DFT results

When ZrK$_{2}$Se$_{3}$ (space group Cmcm) is calculated with r²SCAN+rVV10, the effective mass of electrons is 0.68 m_0. We ran r²SCAN+rVV10 on α-Cs2CdI4 (space group P21/m) and found that its effective mass of electrons is 0.47 m_0. When HoSmO$_{2}$Se (space group P2$_{1}$/m) is calculated with r2SCAN meta-GGA, the effective mass of electrons is 0.70 m_0. We ran r2SCAN meta-GGA on RuLiNaCl$_{6}$ (space group P$\bar{3}$1c) and found that its effective mass of electrons is 17.00 m_0. When Ba3MnTi2O9 (space group P63mc) is calculated with r²SCAN+U, the effective mass of electrons is 14.00 m_0. We ran r²SCAN+rVV10 on In$_{2}$Mg$_{2}$CsCl$_{7}$ (space group R32) and found that its effective mass of electrons is 1.10 m_0. When inverse spinel Co$_{2}$NiO$_{4}$ (space group Imma) is calculated with r²SCAN+U, the effective mass of electrons is 2.50 m_0. When SbSeF (space group P3m1) is calculated with r²SCAN+rVV10, the effective mass of electrons is 0.23 m_0. When SbO$_{2}$F (space group C2/c) is calculated with r2SCAN meta-GGA, the effective mass of electrons is 0.53 m_0. We ran r²SCAN+rVV10 on AuCs$_{4}$I$_{3}$ (space group Cmmm) and found that its effective mass of electrons is 1.10 m_0. We ran r2SCAN meta-GGA on AcB$_{3}$H$_{12}$ (space group Fm$\bar{3}$c) and found that its effective mass of electrons is 0.78 m_0. When PbIrCsH$_{6}$ (space group P3m1) is calculated with r2SCAN meta-GGA, the effective mass of electrons is 0.97 m_0. When FeGeF$_{4}$ (space group C2/c) is calculated with r²SCAN+U+rVV10, the effective mass of electrons is 0.99 m_0. We ran r2SCAN meta-GGA on Na2NbO3F (space group P4/nmm) and found that its effective mass of electrons is 0.47 m_0. When SrEuAuSb (space group F-43m) is calculated with r²SCAN+rVV10, the effective mass of electrons is 0.15 m_0. We ran r2SCAN meta-GGA on BaMg$_{3}$P$_{4}$O$_{14}$ (space group P2$_{1}$/c) and found that its effective mass of electrons is 0.51 m_0. We ran r2SCAN meta-GGA on Cs$_{2}$U$_{3}$O$_{14}$Te$_{2}$ (space group P$\bar{1}$) and found that its effective mass of electrons is 41.00 m_0. When K$_{2}$SiSeS$_{2}$ (space group C2/m) is calculated with r²SCAN+rVV10, the effective mass of electrons is 0.88 m_0. We ran r2SCAN meta-GGA on ScCuBaSeS$_{2}$ (space group Cmcm) and found that its effective mass of electrons is 0.81 m_0. When UGeMoO$_{6}$ (space group P4$_{2}$nm) is calculated with r²SCAN+U, the effective mass of electrons is 2.30 m_0. When C4H9O3ReS (space group P212121) is calculated with r²SCAN+rVV10, the effective mass of electrons is 16.00 m_0. We ran r²SCAN+rVV10 on HoBaLiTe$_{3}$ (space group Cmcm) and found that its effective mass of electrons is 0.43 m_0. When Li$_{3}$HTe (space group Pm$\bar{3}$m) is calculated with r2SCAN meta-GGA, the effective mass of electrons is 0.75 m_0. When BaCl$_{4}$ (space group P$\bar{1}$) is calculated with r²SCAN+rVV10, the effective mass of electrons is 3.30 m_0. When Mo$_{4}$Cu$_{3}$O$_{12}$ (space group R$\bar{3}$) is calculated with r²SCAN+U, the effective mass of electrons is 0.55 m_0. When SnPdCa$_{2}$O$_{6}$ (space group P2$_{1}$/c) is calculated with r2SCAN meta-GGA, the effective mass of electrons is 1.90 m_0. When Na$_{2}$SeI$_{6}$ (space group R$\bar{3}$) is calculated with r²SCAN+rVV10, the effective mass of electrons is 1.60 m_0. We ran r²SCAN+rVV10 on SnPu$_{2}$K$_{2}$S$_{6}$ (space group C2/m) and found that its effective mass of electrons is 0.44 m_0. We ran r²SCAN+rVV10 on KNaReCl6 (space group P-31c) and found that its effective mass of electrons is 16.00 m_0. When Fe$_{2}$Se$_{3}$O$_{12}$ (space group R$\bar{3}$) is calculated with r²SCAN+U, the effective mass of electrons is 17.00 m_0. We ran r²SCAN+rVV10 on SnCaSiS$_{4}$ (space group P2$_{1}$/m) and found that its effective mass of electrons is 0.90 m_0. When C$_{19}$H$_{17}$NS$_{2}$ (space group P$\bar{1}$) is calculated with r²SCAN+rVV10, the effective mass of electrons is 3.30 m_0.